Calculated properties

Crystal; Space group; Case; Theory; Lattice parameter along the a axis [Å]; Lattice parameter b [Å]; Lattice parameter c [Å]; Crystal density [g/cm3]; Mean distance to the closest neighbouring atom [Å]
ZrNbZn6; #65; P4/mmm ordering; r2SCAN; 5.621; 5.624; 7.899; 7.666; 2.769